We ran HISS on the (010) face of La2Pd2RhSn3Y in Amm2 (13.1 Å film) and found that its theoretical band-gap energy is 0.00 eV.
When AgPd3Zn in C2/m is calculated with r2SCAN+SOC, the theoretical band-gap energy is 0.00 eV.
When the (110) face of AlAuLiSc in F-43m (6.8 Å film) is calculated with DFT-HSE06, the theoretical band-gap energy is 0.00 eV.
When Al4BaGaZn2 in Immm is calculated with HSEsol, the theoretical band-gap energy is 0.00 eV.
When rubidium hexaiodopalladate in I4/m is calculated with DFT-HSE06, the theoretical band-gap energy is 0.96 eV.
When the (11-20) face of Cs2F6Pb in P-3m1 (12.8 Å film) is calculated with HISS+SOC, the theoretical band-gap energy is 6.50 eV.
We ran SOGGA11 on Nb11Ta in P2/m and found that its theoretical band-gap energy is 0.00 eV.
When the (100) surface of Cr2CoC in Pnma (7.7 Å film) is calculated with DFT (LDA), the theoretical band-gap energy is 0.00 eV.
When Sc2Zr3TiNb2C8 in C2/m is calculated with HSE12s+SOC, the theoretical band-gap energy is 0.00 eV.
When the (001) face of CoNi2Se4 in C2/m (10.6 Å film) is calculated with BEEF-vdW, the theoretical band-gap energy is 0.00 eV.
We ran DFT-HSE06 on the (001) face of C4NbZr4 in I4/m (7.0 Å film) and found that its theoretical band-gap energy is 0.00 eV.
When CrIrNi in P21/m is calculated with TM, the theoretical band-gap energy is 0.00 eV.
When Ag2Au5Cu in I4/mmm is calculated with DFT-HSE06, the theoretical band-gap energy is 0.00 eV.
We ran DFT-HSE06 on the (010) face of CrMnO6Y2 in P2_1/c (11.3 Å film) (remark: not the ground state) and found that its theoretical band-gap energy is 2.51 eV.
When ClF6K in R-3 is calculated with DFT-HSE06, the theoretical band-gap energy is 4.61 eV.
When the (11-20) face of CGaV2 MAX phase (7.3 Å film) is calculated with GAM, the theoretical band-gap energy is 0.00 eV.
We ran DFT-HSE06 on the (010) face of InTi4 in Immm (5.8 Å film) and found that its theoretical band-gap energy is 0.00 eV.
We ran DFT-HSE06 on the (101) surface of Mn2GeSe4 in I-42m (5.1 Å film) (remark: not the ground state) and found that its theoretical band-gap energy is 2.13 eV.
When the (110) face of CuNi2Ti in P4/mmm (10.7 Å film) is calculated with HSE12, the theoretical band-gap energy is 0.00 eV.
When the (101) surface of BaMgPF in P4/nmm (7.8 Å film) is calculated with HISS+SOC, the theoretical band-gap energy is 2.31 eV.
When the (100) face of Co2GePSr in I4mm (5.7 Å film) is calculated with DFT-HSE06, the theoretical band-gap energy is 0.00 eV.
When the (11-20) face of BiInN2Sc4 in P-6m2 (6.6 Å film) is calculated with r2SCAN+SOC, the theoretical band-gap energy is 0.00 eV.
When the (110) face of S4SnZr in Imma (7.7 Å film) is calculated with HSE03, the theoretical band-gap energy is 1.54 eV.
When vanadium dioxide in I4/m is calculated with SOGGA, the theoretical band-gap energy is 0.00 eV. In experiments on VO2 (phase not stated), the band gap is 0.67 eV (semiconducting state, below transition).